formula & system & theory & remark & result \\
\hline
bare monoclinic HfO2(001) & Cl atom (bonded to Hf of the surface) of reacted MoO2Cl2 (split into ClMoO2 (on Hf and O) and Cl (on Hf)), coverage 0.95 per nm² & r2SCAN ΔSCF on r2SCAN+rVV10 geometries & its lab check passed, but had no case like this; the surface is metastable, as it has a lower form; other products may be lower & BE(Cl 2p3/2) relative to E$_{vac}$ of the surface prior to adsorption (single-line experimental calibration) 203.53 eV \\
AlN(10-10), with one NH2 on each top Al and one H on each top N & band of the Al-N stretch of NH2 bonded to Al (mixed with the motion of the slab's own bonds; one mode per cell) at the reacting site after the step N-H* + Hf(NEtMe)4 → N-Hf(NEtMe)3* + HNEtMe, 0.9 nm² cell & rev-vdW-DF2 & not checked against measurements; the product may have lower forms & IR intensity per cell from the dynamic dipole normal to the surface 10 km/mol \\
an extra W atom in amorphous TaN & relaxed from the largest voids, mean over sites & r²SCAN & a learned potential made the glass & electrons lost by W at its resting site (Bader analysis) 0.77 e; volume enclosed by the zero-flux surfaces around W at its equilibrium site 15.6 Å³; W magnetic moment at the energy minimum 0.0 μB; shortest W–X distance (X = any atom), relaxed geometry 2.03 angstrom \\
Bi(SiH$_{3}$)$_{2}$⁺ + SiH$_{3}$ + 2e⁻ channel in electron ionization of gas-phase Bi(SiH$_{3}$)$_{3}$ & - & PBE0-D3(BJ)//ωB97X-D3(BJ) & not checked against measurements & 0 K thermochemical limit for the reaction 9.79 eV \\
adsorbed BF$_{3}$ on 4H-SiC(0001):OH with every surface Si site bearing one OH & molecularly adsorbed at 1.02 per nm² & r2SCAN+rVV10 & an idealized termination & surface deformation energy 0.54 eV; energy cost of distorting the adsorbate from its free geometry to its adsorbed geometry 1.16 eV; interaction energy between the distorted adsorbate and distorted surface -2.26 eV; dispersion component of the adsorption energy from the nonlocal correlation functional -0.22 eV; ΔZPE_ads 0.03 eV; highest adsorbate harmonic frequency 1254 1/cm \\
coherent rutile TiO$_{2}$/SiO$_{2}$ multilayer with periodic (110) stacking & 3 and 1 cation planes in turn, stress-free, space group Pmma, the ideal rutile cell's axes a ≤ b & r2SCAN+rVV10 & this method missed its lab check; functionals give different space groups; undoped rutile TiO2 comes out much too soft & frequency of the a-polarised soft phonon 116 1/cm; polar soft-mode frequency ω$_{SM}$ along b 116 1/cm; ω$_{soft}$ (E ∥ c) 78 1/cm; soft-mode dielectric strength normalised to the sum over all polar phonons (E ∥ a) 0.13; relative weight of the soft mode in the phonon part of the permittivity (E ∥ b) 0.13; soft-mode fraction of the ionic dielectric constant along c 0.41 \\
amorphous In-Ga-Zn oxide (In:Ga:Zn = 1:3:6) & Zn atom (bonded to 3 O and 1 H; to 4 O without the defect; 1.74 Å from the defect) at an O vacancy holding one H (charge +1; as H on metal; the missing O was bonded to 1 Ga and 2 Zn; nearest metals Ga at 1.8 Å, Zn at 1.9 Å, Zn at 2.3 Å, Zn at 2.6 Å and Ga at 3.3 Å) & HSE06 on r2SCAN geometries & such values missed their lab check; a learned potential made the glass & ⁶⁷Zn quadrupolar coupling constant C_Q -28.3 MHz \\
gas-phase reaction In(allyl)Cl2 → InCl2 + allyl & - & a collision-limit estimate on CCSD(T)//PBE0-D3(BJ) & not checked against measurements; the program warned about an electronic state & upper bound on log10(k∞/s⁻¹) at 200 °C -3.8; upper bound on log10(k∞/s⁻¹) at 300 °C 0.1; upper bound on log10(k∞/s⁻¹) at 400 °C 2.8 \\
MoO(PhMe) adsorbed on Mo(110) & - & optB88-vdW//rev-vdW-DF2 & the same calculation in rev-vdW-DF2 missed its lab check & ΔE$_{form}$ (ref. Mo(s), CH$_{4}$(g), H$_{2}$O(g), H$_{2}$(g)) 3.76 eV \\
an isolated pair of neutral Na and Br atoms & lowest electronic state found, the interaction energy over the bare nuclei's repulsion & scalar-relativistic r2SCAN & not checked against measurements & screening function at r = 0.5 Å 0.0716; screening function at r = 0.6 Å 0.0504; screening function at r = 0.7 Å 0.0345; screening function at r = 0.8 Å 0.0235; screening function at r = 0.9 Å 0.0164; screening function at r = 1 Å 0.0118 \\
CNH$_{2}$ adsorbed on the Si-terminated (112) surface of tetragonal MoSi$_{2}$ & - & rev-vdW-DF2 & - & minimum bond length from adsorbed-species carbon to surface silicon 1.84 angstrom; minimum bond length from adsorbed-species carbon to surface molybdenum 2.47 angstrom; C–N bond length in the adsorbate 1.38 angstrom; N–H bond length in the adsorbate 1.02 angstrom \\
amorphous InGaZnO$_{4}$ & O atom (bonded to 1 Ga and 2 Zn; 3.97 Å from the defect) at an O vacancy (charge +2; the missing O was bonded to 1 Ga and 3 Zn; nearest metals Zn at 2.1 Å, Zn at 2.1 Å, Ga at 2.1 Å, Zn at 2.3 Å and Ga at 3.1 Å) & r²SCAN & such values missed their lab check; a learned potential made the glass & ¹⁷O QCC (C_Q) 3.87 MHz; η$_{Q}$ 0.69 \\
clean stepped Si(001)-2×1 with rebonded SB steps & reaction GeCl2(g) → GeCl2* (addition to dangling bonds; the Ge atom bridges the two sites) at the two atoms of the upper terrace's last dimer (bare Si and bare Si), 4.73 nm² supercell & r2SCAN+rVV10 & this method missed its lab check on barriers; a lower path may exist; a structure isn't fully relaxed; other bonds change too; the steps were kept buckled, though a level form with spins is lower in some methods & forward barrier from the beginning of the reaction path 0.72 eV \\
a-C:H (36 at.% H, C$_{96}$H$_{54}$) & one HCl molecule, energetically preferred site in one glass model, centered 2.66 Å from the nearest atom of the unperturbed network, closest approach H–C at 1.99 Å & r2SCAN on r2SCAN+rVV10 geometries & not checked against measurements; the glass is a bond-switching model; for the intact gas, which may also react with the glass & energy of solution from the gas phase (negative if energetically favourable) -0.31 eV \\
gas-phase reaction Si(CH3)3(N(CH3)2) + Si(OH)(CH3)(OSiH3)2 → Si(CH3)(OSiH3)2(OSi(CH3)3) + HN(CH3)2 & second reactant: a molecular model of a silanol beside a methyl; surface modeled: a low-k organosilicate & ωB97X-D3(BJ) & - & Si–N interatomic distance for the bond that reacts in the first reactant 1.74 angstrom; Mayer bond order of the reacting Si-N bond in the first reactant 1.07; q(Si) (Hirshfeld, reactant 1) 0.41 e; internuclear distance of the reacting H–O bond in the second reactant 0.96 angstrom; MBO(H–O) for the reacting bond in the second reactant 0.93 \\
beta-Si$_{3}$N$_{4}$ & Mn substitutional on Si, charge 0, spin 3/2, about Cs symmetry, nucleus: Si with 4 N at 1.72 to 1.74 Å, 3.07 Å from the atom with the most spin & r2SCAN on HSE06 geometries & the isotropic part lacks core polarization & ²⁹Si Fermi contact term -3.04 MHz; ²⁹Si anisotropic HFCC A$_{aniso}$ (A∥ = A$_{iso}$ + 2A_aniso) -0.61 MHz \\